vdW-DF-C09 predicts that tetragonal tungstic oxide (P4/ncc, No. 130) (under 2 GPa) (remark: without LO-TO splitting) has an ω_max(Γ) of 1061 cm⁻¹.
GGA-PBE predicts that Li2CuAl3O6 (C2/m) has an average electron effective mass of 0.53 m_0.
GGA-PBEsol gives trigonal AlAsGa₂Sb₂ (P3m1, No. 156) (+1.5% biaxial strain parallel to (0001)) an elastic strain energy of 4.440 meV per atom and a mean biaxial stress (tension positive) of 1.726 GPa.
r²SCAN predicts that monoclinic vanadium niobium nitride VNb₂N₃ (C2/m, No. 12) has a formation energy per atom of -1.15 eV atom⁻¹.
GGA-PBE predicts that monoclinic AuCuSn₂ intermetallic (C2/m, No. 12) ([001] axis strained uniaxially by -1%) has a maximum distance from Au to its first-shell neighbors of 2.871 Å and a ⟨ε⊥⟩ of 0.266 %.
GGA-PBEsol predicts that a 2D sheet of copper tungsten sulfide (uniaxial ΔL/L0 = +1% along the in-plane direction orthogonal to a shortest lattice vector) (remark: without LO-TO splitting) has an ω_max(Γ) of 452 cm⁻¹.
CHGNet 0.3.0 (machine-learned potential) gives orthorhombic gallium aluminum nitride Ga₂AlN₃ (Immm, No. 71) ([001] axis strained uniaxially by +0.5%) an atomic volume of 9.4 Å3/atom.
PBE+D3(BJ) gives trigonal Mo₂SSe₃ (P3m1, No. 156) an atomic volume of 19.0 Å3/atom.
SevenNet-l3i5+D3(BJ) (machine-learned potential) predicts that LaPb2TaO6 (R-3) has a bulk modulus of 101 GPa.
GGA-PBEsol predicts that orthorhombic GeSc₂SeTe₃ (Imm2, No. 44) (remark: doubtful: the gap is so narrow that the bands may be crossed or inverted) has a calculated bandgap energy of 0.02 eV.
PBE+rVV10L gives cubic AsCl₆K₂Na (Fm3̄m, No. 225) a hole effective mass (harmonic mean over directions) of 2.272 m_0.
LDA gives tetragonal S₁₀SbTa₃ (P4mm, No. 99) a calculated bandgap energy of 0.00 eV.
GGA-PBEsol gives monoclinic indium gallium aluminum nitride InGaAl₂N₄ (Pm, No. 6) an ε(0) of 10.1.
MACE-MPA-0 (machine-learned potential) predicts that orthorhombic CGeSiSn (Pmn2₁, No. 31) ([001] axis strained uniaxially by +1%) has an atomic volume of 18.8 Å3/atom.
LDA predicts that InAlP2 (P3m1) has a bulk modulus of 77 GPa.
r²SCAN gives monoclinic GeSi₁₀Sn (Cm, No. 8) (-1% biaxial strain parallel to (100)) a maximum distance from Sn to its first-shell neighbors of 2.549 Å and a strain perpendicular to the (100) plane of 0.417 %.
MACE-MPA-0 (machine-learned potential) gives tetragonal strontium copper antimonide SrCu₂Sb₂ (P4̄m2, No. 115) a formation energy per atom of -0.07 eV atom⁻¹.
LDA predicts that pyrochlore Lu₂O₇Zr₂ (remark: doubtful: it includes the strain energy of another functional's geometry) has a formation energy per atom of -3.81 eV atom⁻¹.
GGA-PBE gives LT-GePtTi (+1% biaxial strain parallel to (111)) (remark: without LO-TO splitting) an ω_max(Γ) of 235 cm⁻¹.
LDA predicts that monoclinic Cl₄HfI₄Zr (P2, No. 3) (in the unit cell of HfZrBr₄Cl₄) has an average electron effective mass of 0.96 m_0.
GGA-PBEsol gives MnFe2Co (Pmmm) (-0.75% uniaxial strain along [100]) an atomic volume of 10.9 Å3/atom.
GGA-PBE gives orthorhombic Mo₂IrCu intermetallic (Pmm2, No. 25) a calculated bandgap energy of 0.00 eV.
r²SCAN gives a 2D sheet of arsenic(III) selenide a calculated direct band gap of 1.049 eV.
PET-OMAD-S (machine-learned potential) predicts that trigonal C₈Mo₃Si₅ (P3m1, No. 156) (+1% biaxial strain parallel to (101̄0)) has an elastic strain energy of 2.732 meV per atom and a mean biaxial stress (tension positive) of 4.067 GPa.